Calculated properties

## Rh(acac)3 adsorbed on Rh(211) precovered with 1.1 acac per nm², 1.78 nm² cell, acac: acetylacetonate
rev-vdW-DF2 results
total net Bader charge summed over the adsorbate atoms: -0.25 e
work-function difference between the surface with and without the adsorbate: -1.07 eV
largest harmonic frequency of the adsorbed species: 3110 cm⁻¹